| Compound | Space group | Functional | Result |
|---|---|---|---|
| AuNi2Ca2 | Immm | DFT-r2SCAN | width of the hyperbolic region 0.00 eV; mean interband ε″ (800–2500 nm) 30 |
| VFe2Se4 | Cm | DFT-HSE06 | theoretical band-gap energy 0.00 eV |
| ZnFeCaP | P4/nmm | DFT-r2SCAN | net spin moment 0.00 μ_B/atom |
| Ca2CuP2O8 | P-1 | DFT-r2SCAN | effective mass of holes at 19° to the a-axis 4.9 m_0; mh* (20° from b*) 20 m_0; effective hole mass along a direction tilted 8° from the c axis 46 m_0 |
| Rb2Cu2ThTe4 | C2/m | r2SCAN+rVV10 | C46 2.9 GPa |
| FeCr2O8(NO2) | C2/m | r2SCAN+U+rVV10 | Néel temperature 9.1 K; TMF 24 K; Curie–Weiss θ -30 K; magnon energy bandwidth 2.8 meV; largest spin-wave velocity 1.8 km/s |
| Tl2RbCsBr4 | P2/m | r2SCAN+rVV10 | NN Tl–Br separation 3.31 Å; NN Rb–Br separation 3.45 Å; NN Cs–Br separation 3.51 Å |
| NaCaVF6 | P42nm | r2SCAN+U | theoretical band-gap energy 1.85 eV |
| InZn5Ag6 | Cmmm | DFT-r2SCAN | g(EF) 0.23 per eV per atom |
| NpCrCsS4 | P-1 | DFT-HSE06 | theoretical min. direct gap 1.19 eV |
| PZT 50/50 (Pb2ZrTiO6) | R3 | DFT-r2SCAN | C11 211 GPa; C12 78.1 GPa; C13 32.4 GPa; C33 144 GPa; C44 16.5 GPa; C14 -23.2 GPa |
| TaIrBa2O6 | Fm-3m | DFT-HSE06 | theoretical band-gap energy 3.26 eV |
| Sn2ZnAgCa | I-4m2 | DFT-r2SCAN | Ca 3d PDOS at EF (states/eV/Ca atom) 0.17; Ag 4d PDOS at EF (states/eV/Ag atom) 0.049; Zn 3d PDOS at EF (states/eV/Zn atom) 0.006; Sn 5s PDOS at EF (states/eV/Sn atom) 0.027; Sn 5p PDOS at EF (states/eV/Sn atom) 0.30 |
| Cu(NH3)Cl | I213 | r2SCAN+rVV10 | bulk modulus K 24 GPa |
| Y5Ge2Sb2 | Cmce | r2SCAN+rVV10 | unscreened Drude plasma energy 1.85 eV; unscreened plasma energy (minimum over polarisation directions) 1.52 eV; energy of the lowest plasmon mode 14.93 eV; solar-weighted absorptance of an optically thick sample 57 %; fraction of daylight transmitted by a 10-nm-thick film 32 %; width of the hyperbolic region 0.00 eV |
| Ru6Mo2B | Fm-3m | DFT-r2SCAN | unscreened Drude plasma energy 5.54 eV; energy of the lowest plasmon mode 11.43 eV; Q_LSP (−ε′/ε″) at 633 nm 0.29; solar-weighted absorptance of an optically thick sample 30 %; fraction of daylight transmitted by a 10-nm-thick film 9 %; mean interband ε″ (800–2500 nm) 66 |
| MgRh3Zn2 | P4/mmm | DFT-r2SCAN | bulk modulus K 166 GPa |
| Li2USn3Se6 | C2/m | r2SCAN+rVV10 | maximum sphere-projected spin moment 2.04 μB |
| HfZr5C5 | C2/m | DFT-r2SCAN | interband contribution to ε2 at 0.5 eV 30; interband contribution to ε2 at 0.75 eV 20; interband contribution to ε2 at 1 eV 21; interband contribution to ε2 at 1.25 eV 20; interband contribution to ε2 at 1.5 eV 22; interband contribution to ε2 at 2 eV 17 |
| UInLiBr6 | P-31c | DFT-HSE06 | theoretical band-gap energy 2.15 eV |
| Ru5Ti4Mg | P4/mmm | DFT-r2SCAN | average Bader charge of Mg 1.57 e; average Bader charge of Ti 1.44 e; average Bader charge of Ru -1.46 e |
| Sn2Au2Mg5 | Cmce | DFT-r2SCAN | ρλ figure of merit along the worst transport axis 23.9 ×10⁻¹⁶ Ω m² |
| HfCuF6 | C2/m | DFT-r2SCAN | net spin moment 0.00 μ_B/atom |
| C12H12N2O2S2 | P21/c | r2SCAN+rVV10 | volume 9.8 Å^3/atom |